Calculated properties

When CaNi3CuAg (Amm2) is calculated with PET-OMat-S (machine-learned potential), the energy of mixing from CaNi3Cu2 and CaNi3Ag2 in the P6/mmm structure is 17.12 meV/atom.